At the optB88-vdW level, Li2RbAsBr6 (R-3, #148) shows a volume of 30.9 Å³ per atom.